Within r2SCAN, the (110) surface plane of In$_{4}$Sr$_{3}$Ge$_{2}$ [C2/m] (17.2 Å thick) is found to have a surface energy per unit area of 0.68 J m-2.

Within HSE06, the (110) surface plane of Al$_{4}$NiRh$_{2}$Ru [P4mm] (8.4 Å thick) (remark: doubtful: it includes the strain energy of another functional's geometry) is found to have a surface energy per unit area of 2.17 J m-2.

Within PBEsol, the (11$\bar{2}$0) surface plane of CuNiLa$_{2}$Ge$_{2}$ [P$\bar{6}$m2] (6.2 Å thick) is found to have a theoretical bandgap energy of 0.00 eV.

SnAuZr$_{6}$ [Pm$\bar{3}$] was studied in AM05, where its DOS near E$_{F}$ (about ±0.4 eV) equals 0.878 states/eV per atom.

Within HSE06+D3(BJ), substitutional Sb on the Te site (SbTe) (site 2 of 3) in ZrHfSeTe$_{3}$ [Cm] (substituted fraction x = 1/18) (remark: doubtful: it includes the strain energy of another functional's geometry) is found to have a ΔE$_{sub}$ of 1.53 eV.

Substitutional In on the Si site (In$_{Si}$) in V$_{6}$SiC$_{3}$ [P2$_{1}$/m] (substituted fraction x = 1/4) was studied in PBEsol, where its DOS near E$_{F}$ (about ±0.4 eV) equals 0.670 states/eV per atom.

Substitutional W on the Nb site (W$_{Nb}$) in Nb$_{2}$TaV$_{3}$C$_{6}$ [P$\bar{1}$] (substituted fraction x = 1/4) was studied in r2SCAN+SOC, where its DOS near E$_{F}$ (about ±0.4 eV) equals 0.421 states/eV per atom.

Within r2SCAN, the (001) surface plane of orthorhombic perovskite ScYO$_{3}$ (8.1 Å thick) is found to have a theoretical bandgap energy of 4.14 eV. When ScYO3 (phase not stated) is measured, the band gap is 5.8 eV (film, co-sputtered on Ge).

Within r2SCAN+D3(BJ)-ATM, Ag substituting for Pd in VPd3 [P63/mmc] (1 in 18) is found to have a DOS near E$_{F}$ (about ±0.4 eV) of 0.751 states/eV per atom, a spin polarization near E$_{F}$ of 55.02 %, a total spin magnetic moment of the cell of 8.861 μ_B and a highest spin magnetic moment among all atomic sites of 1.566 μ_B.

Nb6Mo6Pb2SiGe [R3] was studied in r2SCAN, where its enthalpy of formation equals -0.09 eV per atom.

A neutral Te vacancy (next to 2 Ti and 1 Zr) in a sheet of ZrTi3Te8 (36-atom cell, from the pure elements) was studied in r2SCAN, where its E$_{f}$ equals 1.89 eV.

Within r2SCAN, a neutral Al-on-Pt antisite defect (AlPt) in Al$_{3}$PtTi$_{2}$ [P6$_{3}$/mmc] (36-site supercell) (remark: doubtful) is found to have a total spin magnetic moment of the cell of 12.18 μ_B.

The (11$\bar{2}$0) surface plane of Ag$_{2}$PdY$_{3}$ [P$\bar{3}$m1] (5.0 Å thick) was studied in HSE06, where its WF equals 3.07 eV.

The (010) surface of La8AgGa2 [C2/m] (7.7 Å film) was studied in PET-MAD-S 1.6 (machine-learned potential), where its surface energy per unit area equals 0.78 J m-2.

Within PBE0-1/3, Sn$_{2}$SrSe$_{3}$ [P$\bar{3}$m1] is found to have a theoretical largest gap near E$_{F}$ of 1.600 eV and a theoretical HOMO-LUMO energy gap ΔE$_{HL}$ of 1.600 eV.

A 2D sheet of TlLiCl$_{4}$ [C2/m] (3 monolayers) was studied in LDA, where its electron affinity equals 5.84 eV.